{"formula": "Li4BaN2", "sg": "#47", "xc": "r2SCAN", "total magnetic moment per atom [μB per atom]": 0.00}
{"formula": "Rb2LiAsO4", "sg": "Cmc21", "xc": "r2SCAN", "total magnetic moment per atom [μB per atom]": 0.00}
{"formula": "PSCl", "sg": "#14", "xc": "HSE06+D3", "total magnetic moment per atom [μB per atom]": 0.00}
{"formula": "AgI", "sg": "#160", "xc": "r²SCAN+D4", "total magnetic moment per atom [μB per atom]": 0.00}
{"formula": "Sn2AsSe", "sg": "#166", "xc": "PBEsol", "total magnetic moment per atom [μB per atom]": 0.00}
{"formula": "Cu2ZnSiSe4", "sg": "Pmm2", "xc": "r²SCAN+rVV10", "total magnetic moment per atom [μB per atom]": 0.00}
{"formula": "YOsGe3", "sg": "#107", "xc": "LDA", "total magnetic moment per atom [μB per atom]": 0.00}
{"formula": "Mn2FeB4", "sg": "#71", "xc": "r2SCAN", "total magnetic moment per atom [μB per atom]": 1.04}
{"formula": "Zr2CO", "sg": "#166", "xc": "r2SCAN", "total magnetic moment per atom [μB per atom]": 0.00}
{"formula": "ReSbO6", "sg": "#148", "xc": "r2SCAN", "total magnetic moment per atom [μB per atom]": 0.00}
{"formula": "Cs2Pb2Si4O11", "sg": "#12", "xc": "r2SCAN", "total magnetic moment per atom [μB per atom]": 0.00}
{"formula": "Ba3Lu4(PO4)6", "sg": "#4", "xc": "r2SCAN", "total magnetic moment per atom [μB per atom]": 0.00}